Calculated properties

Task: estimate the r2SCAN result for Si_Ga at the Ga core of the 90° Shockley partial dislocation in GaAs (gallium arsenide) (F-43m) (Burgers vector 1/6⟨112⟩, line along ⟨110⟩, glide plane (111), core structure: glide set, with the double-period reconstruction, one defect per 16.0 Å of line) (remark: this method missed its lab check in Si; includes the potential of a charged line, which depends on the cell).
Answer: E_b to the dislocation (q = +1, E_b > 0 attractive) 0.69 eV

Q: What does HSE06 on r2SCAN geometries give for V on Si's site at the 30° Shockley partial in Si (Fd-3m) (Burgers vector 1/6⟨112⟩, line along ⟨110⟩, glide plane (111), core structure: glide set, with its core atoms paired along the line, one defect per 15.4 Å of line) (remark: the same calculation in r2SCAN missed its lab check; for the charge and state that HSE06 prefers)?
A: The E_b to the dislocation (q = -1, E_b > 0 attractive) is 0.53 eV and the E_b to the dislocation (q = 0, E_b > 0 attractive) is 0.85 eV.

Task: estimate the HSE06 on r2SCAN geometries result for the Si vacancy at the Si core of the Frank partial of vacancy type in SiC (silicon carbide) (P63mc) (4H polytype, b = 1/4[0001], line direction ⟨11-20⟩, fault plane (0001), lowest-energy core found, one defect every 12.3 Å along the line) (remark: the same calculation in r2SCAN missed its lab check in Si; a neighbour fills the vacancy at the core or in the bulk).
Answer: defect–dislocation binding energy at E_F = E_V + 0.59 eV, positive for attraction 3.38 eV and defect–dislocation binding energy at E_F = E_V + 2.27 eV, positive for attraction 3.87 eV

Task: estimate the r2SCAN on PBEsol geometries result for Mo-site Sc impurity at the edge dislocation (b = 1/2⟨111⟩) in Mo (molybdenum) (Im-3m) (Burgers vector b = 1/2⟨111⟩, ξ = ⟨112⟩, glide on (110), linear defect density of 1 per 7.7 Å) (remark: this method missed its lab check in other metals).
Answer: dislocation binding energy E_b (E_b > 0 means attraction) 0.90 eV